Computed values

* monoclinic Cu3AsSe2S2 in C2, (100) surface, terminated by a half layer of Cu, with SeS beneath: r²SCAN surface energy 0.44 J/m2